First-principles data

When the band of the O-H stretch of hydrogen-bonded OH bonded to Si (the higher in wavenumber of 2 such; one mode per cell) at the reacting site after the step O-HfCl3* + HCOOH → O-HfCl2(O2CH)* + HCl (earlier: HfCl4 binds at O-H and loses Cl as HCl) on α-cristobalite SiO2(101) surface with 4.9 single silanol groups per nm² (A_cell = 1.6 nm²) is calculated with rev-vdW-DF2 (remark: such values missed their lab check in r2SCAN+rVV10; the product may have lower forms), the harmonic wavenumber is 3551 cm-1.